Formula, Symmetry, Case, Functional, Remark, Result
coherent epitaxial Cu film on Pt(110), -, -, r2SCAN+rVV10, -, biaxial misfit strain relative to the film's own fcc (110) plane (tensile positive) 10.2 %
Bi⁻ + SiH3 channel in DEA to Bi(SiH3) in the gas phase, -, -, PBE0-D3(BJ)//ωB97X-D3(BJ), not checked against measurements, thermodynamic energy threshold E_thr at 0 K 0.93 eV
process RuFCl2(g) + e⁻ → RuFCl(g) + Cl⁺(g) + 2e⁻, -, -, CCSD(T)//ωB97X-D3(BJ), not checked against measurements, thermodynamic energy threshold E_thr at 0 K 15.22 eV
IrSi, No. 62, "oxygen interstitial defect, H2O and H2 partial pressures of 1 bar each, compound formation neglected", r2SCAN, not checked against measurements, "log₁₀ c_eq (dissolved O atoms per host atom, T = 100 °C) -34.7; log₁₀ c_eq (dissolved O atoms per host atom, T = 400 °C) -20.1; log₁₀ c_eq (dissolved O atoms per host atom, T = 800 °C) -13.3"